δ′-Ti2N (space group I41/amd) by DFT-r2SCAN → smallest cell that fits AlN(0001) within 2% 201 Å², strain at the best simple match to AlN(0001) 6.4 %
Ta4GaSi (space group P4/mcc) by DFT-r2SCAN → smallest cell that fits AlN(0001) within 2% 100 Å², strain at the best simple match to AlN(0001) 5.9 %